With r²SCAN, we obtain for beta-AgGaO2 an energy of formation of -1.33 eV/atom.
With r²SCAN+rVV10, we obtain for monoclinic Ag2P2O5F2 [C2/c, no. 15] an energy of formation of -1.92 eV/atom.
Calculations on a statistically disordered mixed crystal of SrNb0.5Ge0.5O3 [Pm-3m, no. 221] with r²SCAN yield an energy of formation of -2.75 eV/atom.
With r²SCAN+U, we obtain for a statistically disordered mixed crystal of LuV0.5Fe0.5O3 [Pnma, no. 62] an energy of formation of -3.04 eV/atom.
With r²SCAN+rVV10, we obtain for orthorhombic SrZnSb2 [Pnma, no. 62] an energy of formation of -0.69 eV/atom.
Calculations on a statistically disordered mixed crystal of Ti0.359Zr0.641S2 [P-3m1, no. 164] with r²SCAN+rVV10 yield an energy of formation of -1.68 eV/atom.
Calculations on orthorhombic YTe2S [Cmcm, no. 63] with r²SCAN+rVV10 yield an energy of formation of -1.29 eV/atom.
With r²SCAN+rVV10, we obtain for rhombohedral SrRh [R-3m, no. 166] an energy of formation of -0.17 eV/atom.
Calculations on monoclinic ZrVS4 [C2/m, no. 12] with r²SCAN+rVV10 yield an energy of formation of -1.34 eV/atom.
With r²SCAN+rVV10, we obtain for monoclinic Ta2NbSe2S4 [Cm, no. 8] an energy of formation of -1.13 eV/atom.
Calculations on a statistically disordered mixed crystal of Lu2Ru0.5Sn1.5O7 [Fd-3m, no. 227] with r²SCAN yield an energy of formation of -2.69 eV/atom.
Calculations on a statistically disordered mixed crystal of Cu2ZnGe0.5Sn0.5S4 [I-42m, no. 121] with r²SCAN yield an energy of formation of -0.56 eV/atom.
With r²SCAN+rVV10, we obtain for rhombohedral CaZnAsCl [R-3m, no. 166] an energy of formation of -1.54 eV/atom.
Calculations on chalcopyrite CuBSe2 with r²SCAN yield an energy of formation of -0.19 eV/atom.
Calculations on a statistically disordered mixed crystal of Ag3As0.25P0.75O4 [P-43n, no. 218] with r²SCAN (remark: The cell didn't keep the structure that is given, since the atoms of one kind of site moved 0.28 Å together, so its values are those of a distorted form) yield an energy of formation of -1.10 eV/atom.
With r²SCAN, we obtain for a statistically disordered mixed crystal of Cu0.254Rh0.746 [Fm-3m, no. 225] an energy of formation of 0.05 eV/atom.
Calculations on paramontroseite VO2 [Pnma, no. 62] with r²SCAN yield an energy of formation of -2.57 eV/atom. As measured, V2O4 (α, P21/c) has a formation enthalpy of -341.1 kcal/mol (298 K).
With r²SCAN, we obtain for a statistically disordered mixed crystal of Bi12Ge0.667Sn0.333O20 [I23, no. 197] an energy of formation of -1.35 eV/atom.
Calculations on a statistically disordered mixed crystal of Ta0.75Cr0.25 [Im-3m, no. 229] with r²SCAN yield an energy of formation of 0.12 eV/atom.
With r²SCAN, we obtain for tetragonal ordered Hf0.25Zr0.75O2 [I-42m, no. 121] an energy of formation of -3.73 eV/atom.
Calculations on triclinic CaBi6V4O20 [P-1, no. 2] with r²SCAN yield an energy of formation of -2.10 eV/atom.
Calculations on a statistically disordered mixed crystal of W0.75Au0.25 [Im-3m, no. 229] with r²SCAN yield an energy of formation of 0.35 eV/atom.
Calculations on a statistically disordered mixed crystal of Y0.5Zr0.5B2 [P6/mmm, no. 191] with r²SCAN yield an energy of formation of -0.82 eV/atom.
With r²SCAN, we obtain for monoclinic Ca2B6O11 [P2_1/c, no. 14] an energy of formation of -2.86 eV/atom. When Ca2B6O11 (phase not stated) is measured, the formation enthalpy is -1290 kcal/mol (single crystal, 298 K).